We ran r2SCAN, with independent particles on ZrGe2 in Cmcm, no. 63 and found that its film k at 365 nm is 3.07 and its n_film(365 nm) is 3.08.
When Er5HgTl3 in P63/mcm is calculated with r2SCAN, with independent particles, the film k at 365 nm is 2.05 and the n_film(365 nm) is 2.23.
We ran r2SCAN, with independent particles on HgHf2 in I4/mmm, no. 139 and found that its film k at 365 nm is 2.99 and its n_film(365 nm) is 2.62.
We ran r2SCAN+U with the gap of HSE06, with independent particles on LuWO4 in P2/c and found that its film k at 365 nm is 0.12 and its n_film(365 nm) is 2.39.
We ran r2SCAN+rVV10, with independent particles on Re3N in P-6m2 and found that its film k at 365 nm is 2.67 and its n_film(365 nm) is 4.40.
We ran r2SCAN, with independent particles on MoV5 in P-3m1, no. 164 and found that its film k at 365 nm is 3.50 and its n_film(365 nm) is 3.73.
When Bi2HgO4 in C2/m is calculated with r2SCAN with the gap of HSE06, with independent particles, the film k at 365 nm is 0.02 and the n_film(365 nm) is 2.82.
When IrMnO4 in I41md, no. 109 is calculated with r2SCAN with the gap of HSE06, with independent particles, the film k at 365 nm is 1.83 and the n_film(365 nm) is 2.40.
We ran r2SCAN+U with the gap of HSE06, with independent particles on Mn3TeO6 in R-3, no. 148 and found that its film k at 365 nm is 0.05 and its n_film(365 nm) is 2.10.
We ran r2SCAN, with independent particles on Cr4MgLiSe8 in F-43m, no. 216 and found that its film k at 365 nm is 1.35 and its n_film(365 nm) is 2.66.
When FeBi2O6 in P312, no. 149 is calculated with r2SCAN+U, with independent particles, the film k at 365 nm is 1.07 and the n_film(365 nm) is 2.48.
We ran r2SCAN, with independent particles on Hf3TaAl2C2 in P3m1 and found that its film k at 365 nm is 2.38 and its n_film(365 nm) is 2.83.
When VNdO3 in P21/m, no. 11 is calculated with r2SCAN+U with the gap of HSE06, with independent particles, the film k at 365 nm is 0.57 and the n_film(365 nm) is 1.99.
We ran r2SCAN, with independent particles on TbAu2TlAs2 in P-3m1 and found that its film k at 365 nm is 2.21 and its n_film(365 nm) is 2.60.
We ran r2SCAN, with independent particles on monoclinic FeGe and found that its film k at 365 nm is 2.14 and its n_film(365 nm) is 2.59.
We ran r2SCAN+U with the gap of HSE06, with independent particles on MnSe2O6 in P21/c, no. 14 and found that its film k at 365 nm is 0.10 and its n_film(365 nm) is 2.57.
We ran r2SCAN, with independent particles on Ga4Ag4Sr3 in Immm, no. 71 and found that its film k at 365 nm is 2.41 and its n_film(365 nm) is 1.50.
We ran r2SCAN+U with the gap of HSE06, with independent particles on V2Zn4O9 in P21, no. 4 and found that its film k at 365 nm is 0.00 and its n_film(365 nm) is 2.27.
When tetragonal Mn2Sb is calculated with r2SCAN, with independent particles, the film k at 365 nm is 1.96 and the n_film(365 nm) is 2.92.
When CuNi2B in C2/m, no. 12 is calculated with r2SCAN, with independent particles, the film k at 365 nm is 2.15 and the n_film(365 nm) is 2.00.
We ran r2SCAN, with independent particles on CdLi2Ge in Fm-3m, no. 225 and found that its film k at 365 nm is 3.44 and its n_film(365 nm) is 0.99.
We ran r2SCAN+U with the gap of HSE06, with independent particles on Ba2ErV3O11 in P21/c and found that its film k at 365 nm is 0.00 and its n_film(365 nm) is 2.11.
We ran r2SCAN, with independent particles on Nb8LaO14 in Pbam, no. 55 and found that its film k at 365 nm is 1.29 and its n_film(365 nm) is 2.38.
We ran r2SCAN, with independent particles on CrAu5 in Cmmm and found that its film k at 365 nm is 2.38 and its n_film(365 nm) is 1.79.